We ran r2SCAN+rVV10 on monolayer H-MoTe2 on a polar monolayer of α-In2Se3 (2×2 on √3×√3 cells, rotated by 30°, the polar layer strained to fit, the polar layer's dipole towards H-MoTe2, which lies on its fourfold side) (remark: not checked against measurements) and found that its step in the planar-averaged electrostatic potential, upper vacuum minus lower is 1.372 V.